triclinic ordered Hf0.25Ti0.75O2 (P-1, No. 2), Al_Hf, under the most favorable growth conditions for the defect
functional: r2SCAN with HSE06 band edges
E_form (EF at midgap): 0.89 eV

triclinic CH5SeSBr3 (P1, No. 1)
functional: r2SCAN+rVV10 shifted to the HSE06 gap
real part of the complex refractive index at 589 nm: 1.75

Ca5Au2N4 (P4/ncc)
functional: r2SCAN
EFG tensor eigenvalue Vzz for Au: -68.7 ×10²¹ V/m²
quadrupole asymmetry parameter for gold: 0.05
Au NQCC (absolute value): 908 MHz
highest Au NQR frequency: 454 MHz

orthorhombic Mn2Pd3Pt3 (Pmmm, No. 47)
functional: r2SCAN + spin-orbit coupling
orbital magnetic moment of manganese with spins along the a axis: 0.024 μ_B
Mn orbital moment for magnetization along the b axis: 0.020 μ_B

orthorhombic MgPd4Au (Cmmm, No. 65)
functional: r2SCAN
EFG tensor eigenvalue Vzz for Au: -13.0 ×10²¹ V/m²
quadrupole asymmetry parameter for gold: 0.20

trigonal PrCoIrO6 (P312, No. 149)
functional: r2SCAN+U
Ir-site m_spin magnitude (incl. SOC, excl. 4f moments): 0.99 μ_B
O-site m_spin magnitude (incl. SOC, excl. 4f moments): 0.17 μ_B

R-3m NaErS2(0001) on P63mc ZnS(0001)A [4H polytype]
functional: r2SCAN+rVV10 with HSE06 band edges
remark: 4f levels left out
band offset VBM(NaErS2) − VBM(ZnS): -0.16 eV
band offset CBM(NaErS2) − CBM(ZnS): -0.47 eV

tetragonal CoIr2Ga3 (P4/mmm, No. 123)
functional: r2SCAN
EFG tensor eigenvalue Vzz for Ir: 2.68 ×10²¹ V/m²
quadrupole asymmetry parameter for iridium: 0.00

trigonal EuSnTeO6 (P312, No. 149)
functional: r2SCAN
maximum phonon gap: 6 cm-1

B-type scandium oxide
functional: r2SCAN
polaron-renormalized electron effective mass: 8.8 mₑ
hole effective mass including the polaron correction: 4.7 mₑ

monoclinic Rb2TcS3 (C2/m, No. 12)
functional: r2SCAN+rVV10
formation energy: -1.0 eV/atom

chalcopyrite silver indium sulfide (I-42d, No. 122), at the r2SCAN geometry
functional: evGW0
calculated E_gap: 1.9 eV
measured: band gap 1.9 eV (chalcopyrite, 298 K, low-temperature form)